formula & symmetry & case & theory & remark & result \\
\hline
orthorhombic W$_2$O$_5$Cl$_2$ & Cmm2, orthorhombic & gap: own, wavelength: 589, thickness: 500 & r2SCAN+U+rVV10 with independent particles and r2SCAN+U+rVV10's gap & - & high-frequency dielectric constant ε$_∞$ in the independent-particle approximation 5.41 \\
orthorhombic K$_2$SiSb$_2$ & Ibam, orthorhombic & - & r2SCAN+rVV10 & - & theoretical density 3.28 g/cm^3; E$_{compound}$ − E$_{competing}$ phases 59 meV per atom; E$_{coh}$ 2.85 eV atom⁻¹ \\
orthorhombic CsLiO$_2$ & Cmcm, orthorhombic & - & DFT (r2SCAN) & - & computed VBM–CBM gap 2.70 eV \\
hexagonal Y$_3$B$_2$ & P$\bar{6}$m2, hexagonal & - & DFT (r2SCAN) & - & formation energy per atom -0.32 eV atom⁻¹ \\
Br2Cl & C2 & - & hybrid DFT (HSE06) & - & computed minimum vertical gap between the valence and conduction bands 2.91 eV \\
Li4FeSb2 & P4/nmm & - & DFT (r2SCAN) & - & net magnetization 0.00 μ_B/atom \\
L10 iron palladium & P4/mmm, tetragonal & - & DFT (PBEsol) & - & electrical resistivity due to phonon scattering at 300 K along the least resistive direction 2.28 μΩ cm; average transport spin polarization P (phonon scattering only) 88 %; magnitude of the mean phonon-limited current spin polarization 88 %; maximum spin polarization of the phonon-limited current over all directions 90 % \\
orthorhombic Mg$_2$TaN$_3$ & Immm, orthorhombic & - & hybrid DFT (HSE06) & - & computed minimum vertical gap between the valence and conduction bands 1.89 eV \\
Zr3Ti3NiTe2 & P-62m & - & DFT (PBEsol) & - & electrical resistivity due to phonon scattering at 300 K along the least resistive direction 24.43 μΩ cm; ratio of the largest to the smallest principal resistivity 14.15; phonon-limited electrical resistivity at 77 K from the Ziman formula 9.22 μΩ cm; relative temperature coefficient of the electron-phonon resistivity, d(ln ρ)/dT, at 300 K 0.37 % per K; electron momentum relaxation time at 300 K (Drude model) 11.9 fs; plasma frequency (PBEsol) 2.53 eV \\
RbLiWO4 & Pc & - & DFT (r2SCAN) & - & formation energy per atom -2.40 eV atom⁻¹ \\
orthorhombic LuGe$_2$ & Cmcm, orthorhombic & - & r2SCAN+rVV10 & - & net magnetization 0.00 μ_B/atom \\
ScO(HCO2) & Pmm2 & - & DFT (r2SCAN) & without LO-TO splitting & maximum zone-center phonon frequency (no LO-TO splitting) 3059 cm^-1 \\